amorphous Si3N4 with 4.3 NH2 and 4.3 NH per nm², (cyclopentadienyl)tris(dimethylamido)hafnium adsorbed on a full inhibitor layer of acetylacetone (enol) (bound by Hacac + NH2* → C5H7O2* + NH3; 3.4 per nm²), less one molecule per cell,, 1.16 nm² cell, gas at 10 Pa by transition-state theory on rev-vdW-DF2//r2SCAN+rVV10 (remark: not checked against measurements; one patch of a glass that a learned potential made; the slab has a lower form; with estimated vibrations) → log10 of the equilibrium fractional coverage of the molecular (non-dissociated) precursor state at 250 °C, ignoring its reactions -8.6
amorphous MoO₃ with an OH density of 4.1 nm⁻², as a model of native Mo oxide, reaction OH* + aniline → NHPh* + H2O, lateral cell area: 1.46 nm² by HSE06-D3(BJ)//r2SCAN+rVV10 (remark: r2SCAN+rVV10 missed its lab check on barriers; one patch of a glass that a learned potential made) → E_TS relative to the separated reactants 0.42 eV
OH-terminated α-cristobalite SiO₂(101) with 4.9 single Si-OH groups per nm², band of the Si-O stretch of OH bonded to Si (mixed with the motion of the slab's own bonds; bend of OH bonded to Si; one mode per cell) at the reacting site before the step O-HfCl3* + NH3 → O-HfCl2(NH2)* + HCl (earlier: HfCl4 binds at O-H and loses Cl as HCl), lateral cell size 1.6 nm² by DFT (PBEsol) → bond length averaged over the stretching bonds 1.628 Å
gas-phase dissociative ionization e⁻ + Te(OH)(OMe) → Te(OH) + OCH3⁺ (rearranged) + 2 e⁻ by r2SCAN-D4//ωB97X-D3(BJ) (remark: not checked against measurements) → thermodynamic threshold (T = 0 K) 9.62 eV